With HSE06 hybrid DFT, we obtain for Ga2Al3NSb4 (space group R3m) (remark: doubtful: it includes the strain energy of another functional's geometry) an enthalpy of formation of -0.1 eV atom⁻¹.